{"formula": "single Cr adatom on H/Ru(0001) (θ_H = 1 ML in fcc hollows)", "xc": "r2SCAN+rVV10", "remark": "this method missed its lab check on barriers", "activation energy for adatom hopping along the easiest direction [eV]": 0.290}
{"formula": "single gold adatom on tungsten (110) subjected to 3% in-plane biaxial compression", "xc": "PBEsol", "remark": "not checked against measurements", "activation energy for adatom hopping along the easiest direction [eV]": 0.253}
{"formula": "a single Hf adatom on Re(0001)", "xc": "RPBE", "remark": "the same calculation in r2SCAN+rVV10 missed its lab check on barriers", "activation energy for adatom hopping along the easiest direction [eV]": 0.254}
{"formula": "single P adatom on the Ni(100) surface", "xc": "r2SCAN+rVV10", "remark": "this method missed its lab check on barriers", "activation energy for adatom hopping along the easiest direction [eV]": 1.304}
{"formula": "a single Sn adatom on monolayer 1T-ZrS2", "xc": "HSE06//r2SCAN+rVV10", "remark": "the same calculation in r2SCAN+rVV10 missed its lab check on barriers; the program warned about an electronic state; may depend on the cell and k-mesh", "activation energy for adatom hopping along the easiest direction [eV]": 0.458}
{"formula": "a single Co adatom on Ta(110) with Zn in a quarter of its top layer", "xc": "RPBE", "remark": "not checked against measurements; functionals disagree on its spin; the added element's arrangement is assumed", "activation energy for adatom hopping along the easiest direction [eV]": 0.884}
{"formula": "a single Ru adatom on Ag(111) under 1.5% of biaxial compression", "xc": "RPBE", "remark": "not checked against measurements", "activation energy for adatom hopping along the easiest direction [eV]": 0.011}
{"formula": "single Au adatom on 1.5%-biaxially-tensile-strained monolayer MoS2", "xc": "r2SCAN+rVV10", "remark": "this method missed its lab check on barriers", "activation energy for adatom hopping along the easiest direction [eV]": 0.071}
{"formula": "single Sn adatom on the Rh(111) surface", "xc": "RPBE", "remark": "the same calculation in r2SCAN+rVV10 missed its lab check on barriers", "activation energy for adatom hopping along the easiest direction [eV]": 0.110}
{"formula": "single Ge adatom on the Al(111) surface", "xc": "r2SCAN+rVV10", "remark": "this method missed its lab check on barriers", "activation energy for adatom hopping along the easiest direction [eV]": 0.052}
{"formula": "isolated Pt adatom on a 1T-PtSe2 monolayer", "xc": "PBEsol", "remark": "the same calculation in r2SCAN+rVV10 missed its lab check on barriers", "activation energy for adatom hopping along the easiest direction [eV]": 0.159}
{"formula": "a single Fe adatom on Hf(0001)", "xc": "RPBE", "remark": "the same calculation in r2SCAN+rVV10 missed its lab check on barriers; the adatom is metastable, as it's lower once it enters or rearranges the surface; functionals disagree on its spin; the slab's magnetism may be an artefact", "activation energy for adatom hopping along the easiest direction [eV]": 0.148}
{"formula": "isolated Co adatom on Cu(111) covered with 0.25 ML of C", "xc": "PBEsol", "remark": "not checked against measurements; the adatom is metastable, as it's lower once it enters or rearranges the surface; functionals disagree on its spin; the added element's arrangement is assumed", "activation energy for adatom hopping along the easiest direction [eV]": 2.282}
{"formula": "isolated Ir adatom on a 1T-SnS2 monolayer", "xc": "rev-vdW-DF2", "remark": "the same calculation in r2SCAN+rVV10 missed its lab check on barriers", "activation energy for adatom hopping along the easiest direction [eV]": 2.168}
{"formula": "single Ge adatom on bare CoSi2(111), ending in a Si-Co-Si trilayer", "xc": "r2SCAN+rVV10", "remark": "this method missed its lab check on barriers", "activation energy for adatom hopping along the easiest direction [eV]": 0.627}
{"formula": "a single W adatom on V(110)", "xc": "RPBE", "remark": "the same calculation in r2SCAN+rVV10 missed its lab check on barriers; the slab's magnetism may be an artefact", "activation energy for adatom hopping along the easiest direction [eV]": 0.329}
{"formula": "single Ir adatom on the Pd(100) surface", "xc": "r2SCAN+rVV10", "remark": "this method missed its lab check on barriers; the slab's magnetism may be an artefact", "activation energy for adatom hopping along the easiest direction [eV]": 1.292, "E_a for exchange with a surface atom [eV]": 0.504}
{"formula": "single gold adatom on iridium (111) subjected to 1.5% in-plane biaxial compression", "xc": "PBEsol", "remark": "not checked against measurements", "activation energy for adatom hopping along the easiest direction [eV]": 0.163}
{"formula": "F monomer on bare RuO2(110)", "xc": "RPBE", "remark": "the same calculation in r2SCAN+rVV10 missed its lab check on barriers; the slab's magnetism may be an artefact", "activation energy for adatom hopping along the easiest direction [eV]": 1.023}
{"formula": "single Mn adatom on 1.5%-biaxially-tensile-strained monolayer WSe2", "xc": "r2SCAN+rVV10", "remark": "this method missed its lab check on barriers", "activation energy for adatom hopping along the easiest direction [eV]": 0.174}
{"formula": "single V atom adsorbed on Pt(100)", "xc": "RPBE", "remark": "the same calculation in r2SCAN+rVV10 missed its lab check on barriers; functionals disagree on its spin", "activation energy for adatom hopping along the easiest direction [eV]": 1.334, "E_a for exchange with a surface atom [eV]": 0.069}
{"formula": "individual Pt adatom on Mo(110) at +3% (tensile) in-plane biaxial strain", "xc": "RPBE", "remark": "not checked against measurements", "activation energy for adatom hopping along the easiest direction [eV]": 0.471}
{"formula": "adsorbed Ga monomer on the clean (001) surface of beta-Mo2N", "xc": "rev-vdW-DF2", "remark": "the same calculation in r2SCAN+rVV10 missed its lab check on barriers", "activation energy for adatom hopping along the easiest direction [eV]": 0.761}